An O atom (bonded to 2 Ga and 1 Zn; 3.69 Å from the defect) at an O vacancy holding one H (charge -1; as H on metal; the missing O was bonded to 1 In, 2 Ga and 1 Zn; nearest metals Ga at 1.6 Å, Ga at 1.8 Å, Zn at 2.5 Å, In at 2.8 Å and Ga at 3.3 Å) in In-Ga-Zn oxide (amorphous, 2:3:1 metal atomic ratio) was studied in HSE06 on r²SCAN geometries (remark: such values missed their lab check; a learned potential made the glass; metals trap two of the electrons, and in HSE06 such forms are almost never as stable as charge +1; the sign means little, as η is near 1), where its nuclear quadrupole coupling constant C_Q of ¹⁷O equals -5.32 MHz. Within r²SCAN on HSE06 geometries, a defect pair of Mg replacing Zr and Nb replacing Zr in m-zirconium dioxide (charge -2, spin 1/2, about C1 symmetry, nucleus: Mg with 6 O at 2.04 to 2.28 Å, part of the defect, 3.16 Å from the atom with the most spin) is found to have a ²⁵Mg nuclear quadrupole coupling constant of 3.62 MHz and a Voronoi atomic spin population ρ of 0.001 electrons. Within PBEsol, the band of the O-H stretch of weakly hydrogen-bonded OH bonded to Si (the higher in wavenumber of 2 such; 2 modes per cell) at the reacting site before the step O-H* + SiMe2(NMe2)2 → O-SiMe(NMe2)2* + CH4 on hydroxylated (101) face of α-cristobalite SiO2 with 4.9 OH nm⁻² present as single silanols (slab model with a cell area of 1.6 nm²) (remark: such values missed their lab check in r2SCAN+rVV10) is found to have an intensity-weighted average harmonic wavenumber of 3589 1/cm. Si replacing In in indium(III) nitride (InN) (in the q = +1 charge state) was studied in PBEsol (partly with r²SCAN force constants) + T-matrix (remark: not checked against measurements; the defect's scattering is probably a little low; a charged defect's resonance can depend on the cell's size; the host's gap nearly or wholly closes in this functional), where its ν_res, lowest resonant scattering frequency of phonons, sharp or broad, from phase shifts equals 4.6 THz.